## initially bare HfO<sub>2</sub>(-111) (monoclinic phase), 0.8 O/nm² exchanged, 2 Br in for every O out, cell area 1.31 nm²
HSE06//r2SCAN+rVV10 results
shift of the vacuum level from the unmodified surface, relative to the potential deep in the slab: 0.41 eV

## bare Cu(111), Hf(NO3)4 adsorbed on a full inhibitor layer of acetic acid (bound by AcOH → C2H3O2* + ½ H2; 6.7 per nm²), 1.48 nm² cell
r2SCAN+rVV10 results
remark: not checked against measurements; the adsorbed precursor has a lower state, perhaps behind a barrier
molecular E<sub>ads</sub>, negative for exothermic adsorption: -0.63 eV

## CH<sub>2</sub>CCHCH/Ir(111) adsorption system
r2SCAN+rVV10//rev-vdW-DF2 results
remark: the same calculation in rev-vdW-DF2 missed its lab check
formation energy relative to CH<sub>4</sub>(g) and H<sub>2</sub>(g): 3.25 eV

## the gas-phase dissociative ionization e⁻ + WPhF5 → WF5 + Ph⁺ + 2 e⁻
PBE0-D3(BJ)//ωB97X-D3(BJ) results
remark: not checked against measurements
thermochemical reaction threshold ΔE(0 K): 10.71 eV